Calculated properties

transition-state theory on HSE06-D3(BJ)//r2SCAN+rVV10 (no better than guessing on published processes) gives the initial uptake of HfCl4 after the inhibitor butylphosphonic acid (100 Pa; a layer with a one-molecule gap in each cell wherever it stays) on hydrogen-terminated silicon (100) (2×1, one hydrogen per dimer atom) compared to amorphous SiO2 with 4.1 OH groups per square nanometer (10 Pa precursor partial pressure) (remark: r2SCAN+rVV10 missed its lab check on sticking probabilities; first steps on ideal surfaces, not a film's selectivity; one patch of a glass that a learned potential made; the limits are for a further step that takes 1 s or no time; the slab has a lower form; this approach missed its lab check on selectivity; uptake on SiO2 may be too high) a lower limit of log10 of the uptake rate on H-terminated Si over that on SiO2 (150 °C) of -16.5, a lower limit of log10 of the uptake rate on H-terminated Si over that on SiO2 (250 °C) of -14.2, a lower limit of log10 of the uptake rate on H-terminated Si over that on SiO2 (350 °C) of -12.6, a upper limit of log10 of the uptake rate on H-terminated Si over that on SiO2 (150 °C) of -10.7, a upper limit of log10 of the uptake rate on H-terminated Si over that on SiO2 (250 °C) of -9.5 and a upper limit of log10 of the uptake rate on H-terminated Si over that on SiO2 (350 °C) of -8.7.